First-principles data

- amorphous Ga-Zn-O with Ga:Zn = 2:1, Zn atom (bonded to 4 O; 3.36 Å from the defect) at an O vacancy (charge 0; the missing O was bonded to 3 Ga; nearest metals Ga at 1.4 Å, Ga at 2.2 Å, Ga at 2.8 Å, Zn at 3.3 Å and Ga at 3.3 Å): r²SCAN (remark: such values missed their lab check; a learned potential made the glass) ⁶⁷Zn C_Q 20.5 MHz, η (EFG) 0.57
- SiH3CH3* → SiH2CH3* + H* step on Si-terminated t-WSi2(112) at a N(CH3)2 precoverage of 4.0 nm⁻², 1.24 nm² cell: RPBE//rev-vdW-DF2 (remark: not checked against measurements) energy change of the surface reaction, each species adsorbed on its own 0.03 eV
- magnesium oxide (MgO) in #225, Mn_Mg defect, net spin 4 μB at charge +1 and 5 μB at charge 0: HSE06 + one-dimensional multiphonon theory (remark: other routes probably dominate; such values missed their lab check badly, and real capture can be far faster) electron capture cross-section σn at 300 K via direct multiphonon emission, defect charge q = +1 before capture 3.3e-22 cm², electron capture cross-section σn at 150 K via direct multiphonon emission, defect charge q = +1 before capture 2.7e-22 cm², electron capture cross-section σn at 450 K via direct multiphonon emission, defect charge q = +1 before capture 8.3e-22 cm², Cn (300 K, direct multiphonon capture, defect charge q = +1 before capture) 6.4e-15 cm³/s, activation energy of the electron capture cross-section near 300 K, charge state +1 0.04 eV
- Ir(MeCp)(chd) adsorbed on Ir(100), chd: 1,3-cyclohexadiene: detailed balance with unit sticking on rev-vdW-DF2 (remark: this method missed its lab check on binding energies; an adsorbate's ring lies on the surface, and has nearly left its metal) common logarithm of the desorption rate coefficient k_des in s⁻¹ at 200 °C -29.2, common logarithm of the desorption rate coefficient k_des in s⁻¹ at 300 °C -20.7, common logarithm of the desorption rate coefficient k_des in s⁻¹ at 400 °C -14.7
- TaH(NH2)Cp2 adsorbed on N-terminated ε-TaN(10-11): rev-vdW-DF2 (remark: this method missed its lab check; an adsorbate's ring lies on the surface, and has nearly left its metal) E_form using solid Ta and CH4, NH3 and H2 gases as references 6.64 eV
- V_N–Cl complex near the Al2O3/Al0.25Ga0.75N(0001) interface, 1.5 Å into the Al0.25Ga0.75N from interface 1, the Ga face, (0001), of Al0.25Ga0.75N against Al2O3: HSE (remark: one site in one model; the defect moves or rebonds away from this site; a lower state of another sort isn't counted; not checked against measurements) Eb vs. free Cl atom (EF = EV of Al0.25Ga0.75N, positive when bound) 0.54 eV
- polar orthorhombic (Pca2_1) Hf0.5Zr0.5O2, Ga on 3.12% of cation sites, Sc on 3.12% of cation sites, compensating O vacancies on 1.56% of O sites, stress-free, one quasi-random Hf15Zr15GaScO63 cell, single domain, axis 1 the long one and 3 along the polarization as counted from fluorite: HSE (remark: not checked against measurements) C11 340 GPa, C22 400 GPa, C33 402 GPa, C23 130 GPa, C13 99 GPa, C12 131 GPa
- cubic yttrium oxide in #206, Ca_Y–N_O pair, charge +2, spin 1, on the Y site with 6 O at a mean 2.28 Å, about C1 symmetry, nucleus: Y with 5 O at 2.16 to 2.31 Å and 1 N at 2.70 Å, 2.7 Å from the atom with the most spin: r2SCAN on HSE06 geometries Voronoi spin population of the atom 0.012 electrons
- wurtzite GaN in P63mc, Ca on Ga's site next to Mn on Ga's site, charge 0, spin 3/2, about Cs symmetry, nucleus: Ga with 4 N at 1.94 to 1.97 Å, 3.14 Å from the atom with the most spin, mean of 2 alike: HSE (remark: the isotropic part lacks core polarization) ⁶⁹Ga principal hyperfine coupling constant (smallest in magnitude) 12.3 MHz, intermediate-magnitude principal value of the ⁶⁹Ga hyperfine tensor 12.9 MHz, gallium-69 hyperfine parameter along the principal axis of strongest coupling 15.0 MHz
- interstitial hydrogen close to the interface between HfO2 and GaN(0001), 5.1 Å into the GaN from interface 2, the N face, (000-1), of GaN against HfO2, bonded to 1 N at charge +1, bonded to 3 Ga at charge -1: HSE (remark: one site in one model; this method missed its lab check; includes rebonding) ΔQ = (Σ mi ΔR_i²)^½ between charge states +1 and -1 12.2 amu^½ Å
- α-cristobalite SiO2(101) with 4.9 single silanols per nm², band of the Si-O stretch of OH bonded to Hf and Si (one mode per cell) at the reacting site before the step O-HfCl3* + H2Se → O-HfCl2(SeH)* + HCl (earlier: HfCl4 binds at O-H and loses Cl as HCl), 1.6 nm² cell: GGA-PBEsol (remark: such values missed their lab check in r2SCAN+rVV10; less sure, as it couples to atoms that were held) harmonic wavenumber 809 cm⁻¹
- P on Si's site with added H near the interface of SiO2 on Si0.75Ge0.25(001) strained to Si, 3.5 Å into the Si0.75Ge0.25 from interface 1: HISS (remark: one site in one model; the passivant doesn't stay bonded at the defect; not checked against measurements) ΔE_rxn for passivation at EF = (EC + EV)/2 of Si0.75Ge0.25 (molecular H2 reservoir, negative = exothermic) 0.92 eV
- Ga3AlP4 in #215, Zn_Ga defect, an ordered alloy, in the growth that favours it most, with chemical potentials relative to the elements of -0.2 eV for Zn and -0.65 eV for Ga: r2SCAN with HSE06 band edges + a hydrogenic model with r2SCAN's band mass (remark: not checked against measurements) formation energy at the VBM for charge state 0 1.02 eV
- amorphous In-Zn-O with In:Zn = 5:1, In atom (neighbours O at 2.08, 2.13, 2.17 and 2.20 Å; H at 1.86 Å; nearest metal In at 3.15 Å; 1.86 Å from the defect) at an O vacancy holding one H (charge +1; as H on metal; the missing O was bonded to 3 In; nearest metals In at 2.0 Å, In at 2.0 Å, In at 2.2 Å, Zn at 3.3 Å and In at 3.6 Å): HSE06 on r2SCAN geometries (remark: such values missed their lab check, which had only other elements; a learned potential made the glass) nuclear quadrupole interaction constant C_Q(¹¹⁵In) 160 MHz, η (EFG) 0.60
- Ga7AlAs8 in #216, Zr_Al defect, an ordered alloy, with the pure elements as reservoirs: r2SCAN with HSE06 band edges (remark: not checked against measurements) energy of defect formation with the Fermi level at the gap centre 0.84 eV, q minimizing the formation energy E_f(q) at EF = Eg/2 above the VBM 1 e
- the reaction Al(C2H5)3* → Al(C2H5)2* + C2H5* on Al/Sc-terminated Al3Sc(111) precovered with 2.5 Me-amd per nm², 2.03 nm² cell, Me-amd: N,N'-dimethylacetamidinate: harmonic transition-state theory on optB88-vdW//rev-vdW-DF2 (remark: the same calculation in rev-vdW-DF2 missed its lab check on clean surfaces' barriers; the layer rearranges into a higher form than its reference, and a lower one may exist; may be too fast, as any rise to the separated fragments isn't counted) log10 kf(200 °C) in s⁻¹ 3.5, log10 kf(300 °C) in s⁻¹ 5.1, log10 kf(400 °C) in s⁻¹ 6.3, common logarithm of the reaction probability per surface collision from the gas phase at 300 °C, layer blocking not included -5.4
- monoclinic gallium oxide, C_Ga defect, tetrahedral Ga site, charge +1, C relaxed off the site: PBEsol (partly with r2SCAN force constants) + T-matrix (remark: not checked against measurements; the defect's scattering is probably a little low; a charged defect's resonance can depend on the cell's size) ν_res, lowest resonant scattering frequency of phonons, sharp or broad, from phase shifts 3.4 THz
- dimolybdenum carbide (Mo2C) in #60, Li_i defect: PBEsol on r2SCAN geometries (remark: not checked against measurements) E_sol(Li) vs. bulk Li 2.96 eV
- a-In–Ga–Zn–O with cation ratio In:Ga:Zn = 2:1:2, Ga atom (bonded to 4 O at 1.84 to 1.89 Å), defect-free, quenched sample 5: HSE06 on r2SCAN geometries (remark: such values missed their lab check; a learned potential made the glass) quadrupole interaction constant C_Q of the ⁷¹Ga nucleus 27.9 MHz
- monoclinic hafnium oxide in #14, Mg_Hf–Y_Hf pair, in its lowest form at each charge: DD-r2SCAN (remark: not checked against measurements) algebraically smallest eigenvalue of Pij, the elastic dipole tensor, in the -1 charge state with EF at the valence-band edge (positive if the crystal expands) 0.8 eV, elastic dipole tensor, middle principal component, q = -1, EF at VBM, positive if the defect expands the lattice 8.0 eV, most positive principal value of the elastic dipole tensor for charge state -1, Fermi level pinned at the VBM (positive for an expansive defect) 18.9 eV
- cubic boron arsenide, Mo_B defect, neutral, 1 unpaired electron: HSE06 (partly with r2SCAN force constants) + T-matrix (remark: not checked against measurements; leaves out scattering by the defect's spin or reorientation; rough, as its electronic state depends on the k-points) ν_res, lowest resonant scattering frequency of phonons, sharp or broad, from phase shifts 2.8 THz
- hafnium diboride (HfB2) in #191, interstitial molybdenum diffusion: optB86b-vdW on r2SCAN geometries (remark: not checked against measurements; a lower path may be missing) Em in the (001) plane 1.95 eV, upper bound on the 3D migration barrier 2.15 eV, migration barrier for purely interstitial diffusion, without occupying a host lattice site 0.88 eV
- amorphous In-Zn-O with In:Zn = 1:3, O atom (bonded to 2 In and 2 Zn; 3.65 Å from the defect) at an O vacancy with one H 3.4 Å away (charge -1; as H on metal; the missing O was bonded to 4 Zn; the metals nearest to the vacant site are In at 1.8 Å, Zn at 1.9 Å, Zn at 1.9 Å, Zn at 2.7 Å and Zn at 3.1 Å): HSE06 on r2SCAN geometries (remark: such values missed their lab check; a learned potential made the glass; it may ionize in a larger cell; metals trap two of the electrons, and in HSE06 such forms are almost never as stable as charge +1; the sign means little, as η is near 1) ¹⁷O NMR quadrupolar coupling parameter C_Q -1.81 MHz
- silicon-I, As_Si–As_Si pair, net spin 1 μB at charge +1 and 0 μB at charge 0: HSE (remark: it has rearranged away from the named sites; the pair isn't bound at some charges; one vibration describes it poorly; such values missed their lab check) HR factor, q = +1, starting at the q = 0 geometry 53, effective phonon energy at charge +1, +1/0 configuration coordinate 15 meV, HR factor, q = 0, starting at the q = +1 geometry 11, effective phonon energy at charge 0, +1/0 configuration coordinate 12 meV